Simulation summary

wurtzite GaN (P63mc), Fe on Ga's site next to Li on Ga's site, charge 0, spin 5/2, about C1 symmetry, nucleus: Li with 4 N at 1.93 to 2.30 Å, part of the defect, 3.17 Å from the atom with the most spin / DD-PBE0 on HSE06 geometries (remark: the ground state is unsure; may be spin-contaminated) / isotropic hyperfine constant a(⁷Li) -0.65 MHz / axial component b of the ⁷Li hyperfine tensor (A∥ = A_iso + 2b) -0.69 MHz / spin density integrated over the atom's Voronoi cell 0.017 electrons
amorphous indium-zinc oxide (2:1 In:Zn), O atom (bonded to 3 In and 1 Zn; 2.27 Å from the defect) at interstitial H (charge +1; as a hydroxyl; nearest metals Zn at 2.4 Å, In at 2.6 Å, Zn at 2.8 Å, In at 2.9 Å and In at 2.9 Å) / HSE06 on r2SCAN geometries (remark: such values missed their lab check; a learned potential made the glass) / C_Q(¹⁷O) 2.18 MHz
the aqueous cleavage of the B-O bond of B(OH)F-OSi(OH)3 (a cluster model of borosilicate glass) by HF with HCl, 3 further explicit waters, etchant at 1 mol/L, its parts already together, associative path / r2SCAN-D4/SMD//B3LYP-D4 (remark: this method missed its lab check; the change with temperature is unreliable; rough, as its top isn't a saddle) / log10 of the Eyring rate constant per bond (s⁻¹) at 80 °C and 1 M preassociated etchant 7.5
amorphous Ga-Zn oxide (Ga:Zn = 5:1), Ga atom (bonded to 4 O; 3.75 Å from the defect) at interstitial H (charge -1; as a hydroxyl; nearest metals Ga at 2.3 Å, Zn at 2.4 Å, Ga at 2.6 Å, Ga at 3.1 Å and Zn at 3.2 Å) / HSE06 on r2SCAN geometries (remark: such values missed their lab check; a learned potential made the glass; metals trap two of the electrons) / C_Q(⁷¹Ga) -18.1 MHz